First-principles data

When substitutional P on the S site (PS) (site 2 of 3) in Zn4Cd3S3Te4 [#160] (1 in every 9 substituted) is calculated with DFT-PBEsol (remark: doubtful: it relaxed to a cell whose proportions differ from the given one's by over 8%), the ΔE_sub is 1.59 eV.

When titanium aluminum antimonide (Ti5AlSb2) [#140] is calculated with HISS, the D(E) averaged from about 0.4 eV below to about 0.4 eV above EF is 0.498 states/eV per atom.